First-principles data

At the PET-OMat-S (machine-learned potential) level, Pd9NiCu2 [No. 123] shows a C44 of 76.39 GPa, a Hill-averaged Poisson ratio of 0.366, an isotropic aggregate VP of 4.559 km s⁻¹, a transverse wave speed cT in a polycrystalline solid of 2.098 km s⁻¹ and a Debye temperature from elastic constants of 289.1 K.
At the MACE-MPA-0 (machine-learned potential) level, Zn2SnTe3 [No. 164] shows a C44 of 20.34 GPa, a Hill-averaged Poisson ratio of 0.325, an isotropic aggregate VP of 3.242 km s⁻¹, a transverse wave speed cT in a polycrystalline solid of 1.651 km s⁻¹ and a Debye temperature from elastic constants of 184.5 K.
According to SevenNet-0 (machine-learned potential), Ru2AgCu4 [No. 160] has a C44 of 15.99 GPa, a Hill-averaged Poisson ratio of 0.407, an isotropic aggregate VP of 3.963 km s⁻¹, a transverse wave speed cT in a polycrystalline solid of 1.569 km s⁻¹ and a Debye temperature from elastic constants of 222.1 K.
According to MACE-MPA-0 (machine-learned potential), Cd3Mg2SSe4 [R3m] has a C44 of 12.89 GPa, a Hill-averaged Poisson ratio of 0.347, an isotropic aggregate VP of 3.858 km s⁻¹, a transverse wave speed cT in a polycrystalline solid of 1.865 km s⁻¹ and a Debye temperature from elastic constants of 205.2 K.
According to SevenNet-l3i5 (machine-learned potential), TaMoCo8Al2 [No. 156] has a C44 of 38.17 GPa, a Hill-averaged Poisson ratio of 0.367, an isotropic aggregate VP of 5.554 km s⁻¹, a transverse wave speed cT in a polycrystalline solid of 2.542 km s⁻¹ and a Debye temperature from elastic constants of 370.3 K.
At the MACE-MPA-0 (machine-learned potential) level, SrTa7O9 [P4/mmm] shows a C44 of 83.16 GPa, a Hill-averaged Poisson ratio of 0.311, an isotropic aggregate VP of 5.266 km s⁻¹, a transverse wave speed cT in a polycrystalline solid of 2.760 km s⁻¹ and a Debye temperature from elastic constants of 390.7 K.
At the MACE-MPA-0 (machine-learned potential) level, PtCo2Ge2 [No. 127] shows a C44 of 35.09 GPa and a Hill-averaged Poisson ratio of 0.426.
At the MACE-MPA-0 (machine-learned potential) level, LiCd2GaSe4 [No. 82] shows a C44 of 21.62 GPa, a Hill-averaged Poisson ratio of 0.309, an isotropic aggregate VP of 3.464 km s⁻¹, a transverse wave speed cT in a polycrystalline solid of 1.819 km s⁻¹ and a Debye temperature from elastic constants of 202.1 K.